Simulation summary

Crystal; Symmetry; Case; Theory; Remark; Result
xenon(II) fluoride; I4/mmm, No. 139; -0.75% [001] uniaxial strain; HSE06+D3; -; volume 22.9 Å³/atom
Al₅As₄Sb; Imm2, No. 44; -; vdW-DF-cx; -; hole mass (harmonic mean over directions) 0.338 m_e
HfMn2Ga5; I4/mmm; no spin; DFT-PBEsol; -; "density of states within about 0.4 eV of the Fermi level 1.092 states/eV per atom; energy relative to the ferromagnetic start 457.0 meV per Mn atom"
In₇NAs₃P₃; R3m, No. 160; -; MACE-MPA-0 (machine-learned potential); -; "shear modulus (Hill average) 23.70 GPa; Young's modulus (Hill average) 63.29 GPa; elastic constant C11 99.78 GPa; elastic constant C12 49.10 GPa; elastic constant C13 40.56 GPa; elastic constant C33 116.2 GPa"
Cd₆S₃SeTe₂; Cm, No. 8; -; r2SCANh; -; computed smallest direct gap 1.244 eV
K₆H₄ClF; C2/m, No. 12; -; hybrid DFT (HSE06); -; electron effective mass 0.54 m_e
Sn₃Ge₁₂Pb; P3m1, No. 156; +1% [112̄0] uniaxial strain; PET-OMat-S (machine-learned potential); -; "energy relative to the unstrained cell 0.523 meV/atom; uniaxial stress, positive in tension 0.665 GPa"
Pt₂NiCu; P1̄, No. 2; -; DFT (r2SCAN); doubtful; magnetic moment 0.34 μB/atom
FeRb₂Se₂; Ibam, No. 72; -; DFT-PBEsol; -; elastic Debye temperature 160.6 K
Na2YAsO4; P2/m; -; OFR2; -; electron effective mass 0.45 m_e
HfCo2Ga; P42/mmc; -; DFT-PBEsol; -; computed band gap 0.00 eV
Ta2Ti2WRu3; P4mm; -; SevenNet-0 (machine-learned potential); -; "shear modulus (Hill average) 36.80 GPa; Young's modulus (Hill average) 103.9 GPa; elastic constant C11 252.4 GPa; elastic constant C12 176.9 GPa; elastic constant C13 173.8 GPa; elastic constant C33 214.2 GPa"
Si₄CSn₃; Cm, No. 8; at 0.5 gigapascals; DFT (r2SCAN); -; volume 21.6 Å³/atom
Pt₃Pd₉Hf₂Sc₂; C2/m, No. 12; -; PET-OMat-S (machine-learned potential); -; "shear modulus (Hill average) 77.33 GPa; Young's modulus (Hill average) 201.5 GPa; energy relative to the I4/mmm order -1.278 meV/atom; Poisson's ratio (Hill average) 0.303; longitudinal speed of sound in a polycrystal 4.619 km/s; transverse speed of sound in a polycrystal 2.457 km/s"
Pt2In3; P-3m1; -2% uniaxial strain along [11-20]; DFT-PBEsol; -; computed band gap 0.00 eV
MgZrPd2; I-4m2; -; DFT (r2SCAN); -; "density of states within about 0.4 eV of the Fermi level 0.662 states/eV per atom; energy relative to the P4/mmm order 22.09 meV/atom"
PdPt₂Ni₂Ru; P4/mmm, No. 123; -; hybrid DFT (HSE06); -; "density of states within about 0.2 eV of the Fermi level 0.485 states/eV per atom; spin polarisation near the Fermi level -9.06 %; largest spin moment on one atom 1.240 μB"
CrCu₂Se₄; Ama2, No. 40; -; hybrid DFT (HSE06); -; computed band gap 0.00 eV
Cu₂Rb₂STe; Amm2, No. 38; +3% [010] uniaxial strain; mBJ; -; computed band gap 2.16 eV
C6H16O14; P-1; at 2 GPa; HSE06+D3; -; "longest distance from H to its first shell of neighbours 1.007 Å; change in volume -5.149 %"
MnAg₂SO₆; R3, No. 146; -; DFT-PBEsol; -; volume 11.0 Å³/atom
AlGaPSb; P3m1, No. 156; -; DFT (r2SCAN); -; volume 24.7 Å³/atom
TaPb₂ScO₆; P2₁/c, No. 14; at 6 gigapascals; B3PW91; -; computed smallest direct gap 4.043 eV
InAlMgS₂Te₂; C2, No. 5; -; DFT (LDA); -; electron effective mass 0.22 m_e